Calculated properties

[LDA] YGaF6 (Fm-3m, No. 225): electron effective mass m* = 0.60 m_0
[PBEsol+D3(BJ)] C18H12N4 (P-1): electron effective mass m* = 1.64 m_0
[GLLB-SC] H3GaNF3 (Aem2, No. 39), (010) in-plane biaxial strain of +2.25%: electron effective mass m* = 0.61 m_0
[r2SCAN+D3(BJ)] beta-TeO2 (Pbca), at 4 GPa: electron effective mass m* = 0.52 m_0